DFT results

Formula  Symmetry  System  measured  Theory  Remark  Magnetic moment per atom [Bohr magnetons per atom]
OsCl4  Cmmm  +2% biaxial strain in the (001) plane  -  HSE06+D3  -  0.00
V5Ge3  P63/mcm  -  -  BEEF-vdW  -  0.11
SrRuFeO<sub>6</sub>  P-31m  -  -  rev-vdW-DF2  not the ground state  0.31
BaEuAg<sub>2</sub>Cu<sub>2</sub>Ge<sub>4</sub>  C222  uniaxial strain ∥ [001]: +1%  -  r2SCAN  -  0.68
Co<sub>2</sub>IrNi  P4/mmm  -  -  r2SCAN  -  1.41
Ru<sub>3</sub>Ag<sub>2</sub>Co<sub>7</sub>  P3m1  -  -  BEEF-vdW  -  0.86
FeSi  P2<sub>1</sub>/c  -  FeSi (phase not stated): saturation moment per atom 0.1 μB (5 K, disordered alloy, per Fe atom, magnetisation measurements)  SOGGA  -  0.37
Fe<sub>3</sub>NiSi<sub>4</sub>  R3  -  -  GAM  -  0.29
Mo2Mn  I4/mmm  -  -  OFR2  not the ground state  0.46
TaW<sub>3</sub>Co<sub>8</sub>  P-4m2  -  -  PBEsol  -  0.12
tetragonal MoO<sub>2</sub>  -  -0.75% (110) biaxial strain  -  PBEsol  -  0.59
KCr<sub>2</sub>F<sub>7</sub>  Cmmm  -  -  MGGAC  not the ground state  0.60
Mn<sub>2</sub>Fe<sub>2</sub>Ni<sub>3</sub>  R3m  -  -  PBEsol  -  0.52
Rh<sub>3</sub>Co<sub>13</sub>  Cmm2  -  -  PBEsol  -  1.39
CuV<sub>2</sub>O<sub>6</sub>  P-1  -2.4% (001) biaxial strain  -  PBEsol+U  -  0.11
Ca<sub>2</sub>RhZnO<sub>6</sub>  C2/m  -  -  r2SCAN  -  0.30
Pt2PdCo3  P3m1  -  -  WC  -  1.05
FePd<sub>6</sub>Cu  P4/mmm  -  -  r2SCAN  -  0.63
GdNbO<sub>4</sub>  C2/c  +2% (001) biaxial strain  -  PBEsol  -  1.17
Fe4IrNiGe2  P-4m2  -  -  r2SCAN  doubtful: it relaxed to a cell whose proportions differ from the given one's by over 8%  1.38
Sr<sub>3</sub>MgFe<sub>2</sub>O<sub>9</sub>  P-3m1  -3% (0001) biaxial strain  -  HSE06  -  0.00
MnB4  Immm  spins up-up-down  -  BEEF-vdW  -  0.04
B2 MnPd  -  -2% (111) biaxial strain  -  WC  not the ground state  2.17
scheelite-type ErAsO<sub>4</sub>  -  -  -  r2SCANh  -  0.50